MACE-MPA-0 (machine-learned potential) run on ScAlO3 (space group R32), R32 order with 88% unlike pairs finished: shear modulus (Hill average) = 90.78 GPa, Young's modulus (Hill average) = 235.8 GPa, elastic constant C11 = 354.0 GPa, elastic constant C12 = 158.1 GPa, elastic constant C13 = 104.3 GPa, elastic constant C33 = 324.3 GPa; vs measured: ScAlO3 (perovskite, Pnma): shear modulus = 140 GPa (isotropic aggregate)
DFT (r2SCAN) run on zinc germanium dinitride (ZnGeN2) (space group P-6m2, hexagonal) (remark: doubtful) finished: density of states within about 0.2 eV of the Fermi level = 0.316 states/eV per atom
DFT (PBEsol) run on C1 Ge1 Pb1 Si1 (space group P3m1, trigonal) finished: lowest optical phonon at the zone centre (negative if imaginary) = 49.26 cm⁻¹
TPSS run on K5PS4Cl2 (space group Amm2) (remark: doubtful: it includes the strain energy of another functional's geometry) finished: energy of formation = -1.31 eV/atom
DFT (PBEsol) run on Co5 Ir1 Ta2 (space group Amm2, orthorhombic) finished: elastic Debye temperature = 448.0 K
DFT (PBE) run on tungsten disulphide (WS2), two-dimensional structure finished: work function = 5.68 eV
MACE-MPA-0 (machine-learned potential) run on MoRe3 (space group Pmm2) finished: volume = 15.4 Å³/atom
PBE+D3 run on Al2 N1 P1 (space group P3m1, trigonal) (remark: doubtful) finished: volume = 14.9 Å³/atom